First-principles data

Task: estimate the r2SCAN result for AlMgTh (I4/mmm) (without spin polarization).
Answer: formation energy -0.22 eV/atom

Task: estimate the r2SCAN+rVV10 result for AlO4Sb (I4_1md).
Answer: formation energy -2.38 eV/atom

Q: What does r2SCAN+U give for CrMoO4 (Pm)?
A: The formation energy is -2.10 eV/atom.

Task: estimate the PBE result for LaCo3 (R-3m).
Answer: formation energy -0.07 eV/atom

Q: What does r2SCAN+rVV10 give for GeTa2Te4 (P2/m)?
A: The formation energy is -0.38 eV/atom.

Task: estimate the r2SCAN result for Be2Os4Si3 (I4mm).
Answer: formation energy -0.36 eV/atom

Q: What does HSEsol give for BaBr3Cs (P2_1/m)?
A: The formation energy is -2.21 eV/atom.

Task: estimate the PBE result for BiBr6Cs3 (P2_1/c).
Answer: formation energy -1.44 eV/atom

Task: estimate the r2SCAN result for LiEu4InN2 (P-6m2).
Answer: formation energy -0.74 eV/atom

Task: estimate the r2SCAN result for C15 Fe2Hf.
Answer: formation energy -0.26 eV/atom

Task: estimate the HSEsol result for AgBiCs2 (Cmme).
Answer: formation energy -0.34 eV/atom

Q: What does PBE give for CeHg2 (P6/mmm)?
A: The formation energy is -0.39 eV/atom.

Task: estimate the r2SCAN+rVV10 result for B2Ba2BeO6 (C2) (without spin polarization).
Answer: formation energy -2.99 eV/atom

Task: estimate the r2SCAN+rVV10 result for AuSTl (Pnma).
Answer: formation energy -0.19 eV/atom

Q: What does PBE give for Re2V (I4/mmm)?
A: The formation energy is -0.18 eV/atom.

Task: estimate the r2SCAN result for BH5Na2 (I-42d).
Answer: formation energy -0.33 eV/atom

Q: What does r2SCAN+U give for β-Fe2O5P?
A: The formation energy is -2.07 eV/atom.

Q: What does r2SCAN give for P2S2Se (Cm)?
A: The formation energy is -0.12 eV/atom.

Q: What does r2SCAN+rVV10 give for ClSSc (Pmmn)?
A: The formation energy is -2.35 eV/atom.

Q: What does r2SCAN+rVV10 give for Bi3Y5 (I4/mmm)?
A: The formation energy is -0.86 eV/atom.

Q: What does r2SCAN give for antiperovskite Ni3CdC (Pm-3m)?
A: The formation energy is 0.02 eV/atom.

Q: What does PBE give for TmScPt4Sn2 (P4/mmm)?
A: The formation energy is -0.89 eV/atom.

Task: estimate the PBE+U result for Co2CrF6 (P4_2/mnm).
Answer: formation energy -2.49 eV/atom

Task: estimate the r2SCAN+rVV10 result for CuIn5Se8 (P-42m).
Answer: formation energy -0.63 eV/atom